DFT-PBEsol predicts that the t-hafnium(IV) oxide(100) surface (5.4-Å-thick slab) (remark: doubtful: it includes the strain energy of another functional's geometry) has a surface energy of 1.92 J m-2.

MACE-MPA-0 (machine-learned potential) gives the (100) surface plane of monoclinic cobalt palladium germanide (Co3PdGe4) (C2/m) (5.8-Å-thick slab) a surface energy of 1.79 J m-2.

DFT (LDA) predicts that the (100) surface plane of orthorhombic titanium gallium antimonide (TiGaSb) (Fdd2) (3.9-Å-thick slab) has a surface energy of 1.35 J m-2.

DFT-PBE predicts that the 3C-metallic silver(110) surface (8.6-Å-thick slab) has a surface energy of 0.90 J m-2. Measurements on Ag (Fm-3m) find a mean surface energy of 1.14 J/m² (crystal-vapour).

DFT-r2SCAN predicts that the (11-20) surface plane of rhombohedral scandium indium oxide (ScInO3) (R3c) (5.4-Å-thick slab) has a surface energy of 1.52 J m-2.

r2SCAN+D3(BJ) predicts that the (10-10) surface plane of silver subfluoride (Ag2F) (P-3m1) (5.1-Å-thick slab) (remark: doubtful: it includes the strain energy of another functional's geometry) has a surface energy of 0.90 J m-2.

WC predicts that the NaCl-type lanthanum monophosphide(001) surface (12.1-Å-thick slab) (remark: doubtful: it includes the strain energy of another functional's geometry) has a surface energy of 0.69 J m-2.

DFT-PBE gives the (10-10) surface of TiMoN2 (P-3m1) (9.8 Å film) (remark: doubtful: it includes the strain energy of another functional's geometry) a surface energy of 2.04 J m-2.

EAM (force field) predicts that the orthorhombic Pd-Au compound PdAu2(001) surface (Cmcm) (4.1-Å-thick slab) has a surface energy of 1.23 J m-2.

PET-OMat-S+D3(BJ) (machine-learned potential) gives the (010) surface plane of orthorhombic scandium niobium silicide (ScNbSi2) (Pmn21) (6.9-Å-thick slab) a surface energy of 2.15 J m-2.

DFT-PBEsol gives the (11-20) surface of Sn2SeTe (R-3m) (8.7 Å film) a surface energy of 0.32 J m-2.

PET-OMat-S (machine-learned potential) predicts that the orthorhombic ordered W0.5Mo0.5Si2(010) surface (Cmmm) (7.8-Å-thick slab) has a surface energy of 2.19 J m-2.

DFT-PBE gives the orthorhombic ordered In0.4Al0.6P(100) surface (Imm2) (8.0-Å-thick slab) (remark: doubtful: it includes the strain energy of another functional's geometry) a surface energy of 0.75 J m-2.

DFT-r2SCAN predicts that the trigonal ordered Ga0.5Al0.5P(11-20) surface (P3m1) (7.6-Å-thick slab) has a surface energy of 0.87 J m-2.

DFT-PBE predicts that the trigonal Au-Cu compound Au2Cu(0001) surface (P-3m1) (13.3-Å-thick slab) (remark: doubtful: it includes the strain energy of another functional's geometry) has a surface energy of 0.52 J m-2.

PET-OMat-S (machine-learned potential) predicts that the rhombohedral ordered Cd0.5Hg0.5S(11-20) surface (R3m) (6.3-Å-thick slab) has a surface energy of 0.29 J m-2.

DFT-PBE gives the (010) surface plane of orthorhombic titanium iridium oxide (TiIrO4) (Cmmm) (9.8-Å-thick slab) a surface energy of 0.84 J m-2.

vdW-DF2 gives the orthorhombic nickel monosilicide(010) surface (Pmmn) (8.1-Å-thick slab) (remark: doubtful: it includes the strain energy of another functional's geometry) a surface energy of 1.08 J m-2.

r2SCAN+rVV10 predicts that the (110) surface of rock-salt PbTe (Fm-3m) (4.6 Å film) (remark: doubtful: it includes the strain energy of another functional's geometry) has a surface energy of 0.34 J m-2.

DFT-PBE predicts that the tetragonal Fe-Co-Pt-Ni compound FeCoPtNi(110) surface (P4mm) (5.5-Å-thick slab) (remark: doubtful: it includes the strain energy of another functional's geometry) has a surface energy of 2.31 J m-2.

SevenNet-0 (machine-learned potential) gives the 2H delafossite GaCuO2(10-10) surface (5.2-Å-thick slab) a surface energy of 0.55 J m-2.

optB88-vdW gives the orthorhombic Ni-Cu compound NiCu5(010) surface (Cmmm) (15.9-Å-thick slab) (remark: doubtful: it includes the strain energy of another functional's geometry) a surface energy of 1.84 J m-2.

DFT-r2SCAN predicts that the (10-10) surface of NbSiC2 (P63mc) (13.7 Å film) has a surface energy of 1.48 J m-2.

DFT-PBE gives the (001) surface plane of orthorhombic hafnium vanadium nitride (HfVN2) (Pmmn) (15.3-Å-thick slab) a surface energy of 2.31 J m-2.